## monoclinic ZnGaInO4 (space group P2/m, no. 10), Mn incorporated on the Ga sublattice (Mn_{Ga}), Ga and Zn ordered in rows, charge +1, spin 3/2, about Cs symmetry, nucleus: Ga with 5 O at 1.86 to 2.17 Å, 3.36 Å from the atom with the most spin, mean of 2 alike
HSE results
remark: the isotropic part lacks core polarization
isotropic hyperfine parameter a(⁶⁹Ga): 21.8 MHz
anisotropic part (A∥ − a_iso)/2 of the ⁶⁹Ga hyperfine interaction: 1.33 MHz